DFT results

| Formula | Space group | Method | Result |
|---|---|---|---|
| VCuSn2 | P4/nmm | r²SCAN | first-neighbor distance r(Cu–Sn) 2.61 Å; dNN(Sn–Sn) 2.91 Å; first-neighbor distance r(V–Sn) 2.98 Å |
| AsSr | Pbca | r2SCAN+rVV10 | dNN(As–As) 2.50 Å; first-neighbor distance r(Sr–As) 3.10 Å |
| In7Mg4Sn | P-1 | r²SCAN | first-neighbor distance r(Mg–In) 3.15 Å; first-neighbor distance r(Mg–Sn) 3.23 Å |
| Al2Cu3Ni | Cmmm | r²SCAN | first-neighbor distance r(Ni–Al) 2.43 Å; dNN(Cu–Cu) 2.53 Å |